Calculated properties

| formula | symmetry | theory | result |
|---|---|---|---|
| Au2Ge2LaY | P3m1 | r2SCAN meta-GGA | resistivity times mean free path along worst axis 124 ×10⁻¹⁶ Ω m² |
| C20H12Ag2O4 | C2/c | r2SCAN+rVV10 | hole density of states mass 3.6 m_e; effective density of valence states at 300 K 1.7e+20 per cm³; distance to the next valence band 0.34 eV |
| Ca5Ge8Ni17 | Amm2 | r2SCAN meta-GGA | mean Bader charge (Ca) 1.38 e; mean Bader charge (Ni) -0.30 e; mean Bader charge (Ge) -0.23 e |
| YMg7Ag5 | Imm2 | r2SCAN meta-GGA | reflectance (450 nm) 56 %; reflectance (550 nm) 68 %; reflectance (633 nm) 76 %; reflectance (650 nm) 78 % |